We ran mBEEF on a 2D form of NbS$_6$Sn$_2$ (P$\bar{3}$1m) (1 layer thick) (remark: doubtful: the cells may differ in a second way, such as a distortion that only some of them made, so their differences needn't come from the stated change) and found that its work function is 6.3 eV.

When Sn incorporated on the Sb sublattice (Sn$_{\mathrm{Sb}}$) in Br$_6$Li$_2$RbSb (R$\bar{3}$) (1 out of 4) is calculated with HSE, the substitution energy is 0.0 eV.